First-principles data

Q: What does r²SCAN give for the C11b MoSi$_2$ (112)[1$\bar{1}$0] symmetric tilt GB with Cl on Mo sites (with 1.22 solute atoms per square nanometre)?
A: The d$_{min}$(Cl-Si) is 2.42 Å, the d$_{min}$(Cl-Mo) is 2.56 Å and the change in grain boundary normal expansion with respect to the clean boundary is 0.10 Å.